First-principles data

Task: estimate the PBEsol ΔSCF on r2SCAN+rVV10 geometries result for a Hf atom (in C6H17HfN2O; bonded to 2 N and O, and to 2 O of the surface) of the adsorbed product of the step O-Hf(NEtMe)3* + H2O → O-Hf(NEtMe)2(OH)* + HNEtMe (earlier: Hf(NEtMe)4 binds at O-H and loses NEtMe as HNEtMe) on hydroxylated (1̄11) surface of monoclinic HfO₂ with 2.3 terminal and 2.3 bridging OH groups per nm² (coverage = 0.76/nm2) (remark: its lab check passed, but had no case like this; its calibration, in a metal, may not carry over; the product may have lower forms; less sure for a transition metal in a compound).
Answer: BE(Hf 4f7/2) relative to E_vac of the surface prior to adsorption (single-line experimental calibration) 20.49 eV